Q: What does HSE06 give for an O-vacancy defect with 2 added F near the interface of amorphous SiO2 on amorphous InGaZnO4, model 2 (depth in a-InGaZnO4 = 3.2 Å, relative to interface 1) (remark: one site in one model; includes a wider rearrangement of the stack; not checked against measurements)?
A: The total binding energy with respect to 2 isolated F atoms (positive = stable), with the charge state held at 0 is 9.51 eV and the total energy gain from adding 2 free F atoms, with the Fermi level at the bottom of the conduction band of amorphous InGaZnO4 is 9.51 eV.